r2SCAN+rVV10 predicts that In2TeS4 [I4/m] (at 300 K) has a lattice thermal conductivity (a) of 3.9 W/(m K), a lattice thermal conductivity (b) of 3.9 W/(m K) and a lattice thermal conductivity (c) of 4.5 W/(m K).
DFT-r2SCAN predicts that NH4MnAs3S6 [R3] has a vibrational free energy (50 K) of 115 meV/atom, a vibrational free energy (100 K) of 111 meV/atom, a vibrational free energy (200 K) of 96 meV/atom, a vibrational free energy (298 K) of 73 meV/atom, a vibrational free energy (600 K) of -31 meV/atom and a vibrational free energy (1000 K) of -219 meV/atom.
DFT-r2SCAN gives ZnInGaO4 [Cmcm] a highest polar longitudinal frequency of 746 cm-1.
DFT-r2SCAN gives Cs2NaC6N9 [P63/m] an isochoric specific heat at 298 K of 0.622 J/(g K).
DFT-r2SCAN predicts that Ca4Ta2O9 [P21/c] has a strongest infrared line of 548 cm-1, a strongest infrared line's intensity of 1329 km/mol, a total infrared intensity of 15598 km/mol and a highest polar longitudinal frequency of 817 cm-1.
PBEsol + SOC predicts that rock-salt TaC [Fm-3m] has a superconducting temperature at other mu star (0.10) of 10 K and a superconducting temperature at other mu star (0.16) of 5.9 K.
HSE06 + SOC predicts that LiGa [Fd-3m] has a undoped Seebeck coefficient (300 K) of -2 μV/K, a undoped Seebeck coefficient (600 K) of 1 μV/K and a undoped Seebeck coefficient (900 K) of 1 μV/K.
DFT-r2SCAN gives HfZr2Ni4Bi2Sb2 [I-42m] (at 300 K) a frequency below which heat is carried (50%) of 43 cm-1 and a frequency below which heat is carried (90%) of 115 cm-1.
HSE06 + SOC gives p-type conduction in HfTiO4 [P-1] a highest power factor over relaxation time (300 K) of 16 ×10¹⁰ W/(m K² s), a highest power factor over relaxation time (600 K) of 39 ×10¹⁰ W/(m K² s) and a highest power factor over relaxation time (900 K) of 52 ×10¹⁰ W/(m K² s).
DFT-r2SCAN gives CuAlSeS [Cc] (remark: without LO-TO splitting) a highest zone-center phonon frequency of 430 cm⁻¹.
DFT-r2SCAN predicts that MgZn2O3 [Cc] has a largest longitudinal e of 0.94 C/m², a largest longitudinal d of 6.5 pC/N, a largest shear d of 11.2 pC/N, a size of hydrostatic d of 0.1 pC/N, a largest longitudinal g of 85.3 mV m/N and a largest thickness coupling k2 of 5.3 %.
r2SCAN+rVV10 gives NdBr3 [Cmcm] (remark: 4f levels left out) an energy above hull of 0.0 meV/atom and a density of 5.35 g/cm³. In experiments on NdBr3 (Cmcm), the density is 5.3 g/cm³.